Simulation summary

[PET-OMat-S (machine-learned potential)] orthorhombic Zr3Al4 [No. 71]: volume = 19.1 Å³ per atom
[LDA] trigonal HgPbS [No. 156]: calculated smallest direct gap = 1.073 eV
[DSH] C4H7BrINS2 [Cc]: calculated band gap = 4.61 eV
[HSE06] NiAs-type titanium monosulphide: bulk modulus = 157 GPa